DFT results

| formula | case | functional | length of the newly formed Ga-As bond in the product [angstrom] | length of the newly formed C-Ga bond in the product [angstrom] |
|---|---|---|---|---|
| clean GaAs(110), strained by −1.5% in its plane | reaction Ga(CH3)3(g) → Ga(CH3)2* + CH3* (dissociative adsorption; Ga(CH3)2 goes to the As atom and CH3 to the Ga atom) at two bonded surface atoms (bare Ga and bare As), 1.31 nm² cell | r2SCAN+rVV10 | 2.43 | 1.97 |